DFT results

Crystal & Space group & System & Theory & Remark & Result \\
\hline
cyclo[CCHCHCHCH] adsorbed on Si-terminated C54-TiSi2(111) precovered with 2.2 Ti(Cp) per nm² & - & 1.82 nm² cell & rev-vdW-DF2 & this method missed its lab check on clean surfaces; the surface itself rearranges; the clean surface's cell may differ in width & change in adsorption energy from the clean surface (positive if weaker) 0.73 eV \\
hydroxylated α-Al2O3(0001) slab bearing 15.3 bridging OH per square nanometer of surface & - & band of the C-C stretch of CH bonded to two C (mixed with the antisymmetric deformation of CH3 bonded to C; the lower in wavenumber of 2 such; one mode per cell) at the reacting site after the step O-H* + Hf(MeCp)2Me(OMe) → O-Hf(MeCp)2(OMe)* + CH4, in-plane cell area of 1.4 nm² & rev-vdW-DF2 & the product may have lower forms & mean length of the stretching bonds 1.399 Å \\
monoclinic HfO2 & - & C–C complex (CO–CO), charge 0, at a 4-fold site of O and a 3-fold site of O, C1 symmetry, atom: the other of the defect's two C, with 1 C and 3 Hf as neighbours & r2SCAN meta-GGA & - & single-atom (Einstein) wavenumber (stiffest axis, with all other atoms held) 992 cm-1; single-atom (Einstein) wavenumber (middle axis, with all other atoms held) 743 cm-1; single-atom (Einstein) wavenumber (softest axis, with all other atoms held) 390 cm-1 \\
shorted capacitor of wurtzite Al0.67Sc0.33N (0001) on Ti-ended TiN(111) and under Al(111) & - & 8 cation planes thick, ordered alloy with zigzag chains of the rarer cation, rock-salt TiN and fcc Al strained to fit the film, abrupt single-domain model, polarized away from the top interface & r2SCAN+rVV10 & not checked against measurements & mean out-of-plane polar cation-anion offset in the bulk 0.50 Å \\
Os & P6_3/mmc, hexagonal & I2 stacking fault on (0001), εzz = +3% (z ∥ plane normal), enthalpy at the corresponding fixed σzz & RPBE on r2SCAN geometries & not checked against measurements & fault energy 513 mJ/m² \\
reduced-density amorphous InGaZnO4 (ρ = 5.24 g cm⁻³) & - & Ga atom (bonded to 4 O; 2.69 Å from the defect) at interstitial H (charge -1; as a hydroxyl; nearest metals Zn at 2.5 Å, Ga at 2.7 Å, In at 2.9 Å, Ga at 3.3 Å and Ga at 3.6 Å) & LAK on r2SCAN geometries & such values missed their lab check; a learned potential made the glass; metals trap two of the electrons, and in HSE06 such forms are almost never as stable as charge +1; includes a lasting rearrangement of the glass & quadrupole coupling C_Q of ⁷¹Ga 16.2 MHz \\
amorphous SiOₓ with x = 1.5 (modelled as Si44O66) & - & one H2 molecule, at one cell's bottleneck, in a ring of 10 Si and 9 O atoms, centred 2.51 Å from the nearest atom of the undisturbed glass, closest contact H to O 2.22 Å & transition-state theory on r2SCAN+rVV10 & not checked against measurements; the glass is a bond-switching model; uncertain by an order of magnitude or more; a real film may be far more permeable & log10 of the permeability in mol/(m s Pa) (that cell's, dilute gas, 25 °C) -14.2; log10 of the permeability in mol/(m s Pa) (that cell's, dilute gas, 200 °C) -13.5; log10 of the permeability in mol/(m s Pa) (that cell's, dilute gas, 400 °C) -13.1; log10 of the permeability in mol/(m s Pa) (that cell's, dilute gas, 900 °C) -12.6 \\
Si(100)-(2×1), with one OH and one H on each dimer, and every OH on the same side of the row & - & N atom (bonded to 2 C and Zr; accepting an H bond from O; one of 4 alike) of intact adsorbed Zr(NMe2)4, coverage 0.85 per nm² & HSE06 ΔSCF on r2SCAN+rVV10 geometries & its lab check passed, but had no case like this; at best metastable, as a reacted form is lower & core-level N 1s binding energy (from the vacuum level of the adsorbate-free surface, calibrated to one measured line) 402.04 eV \\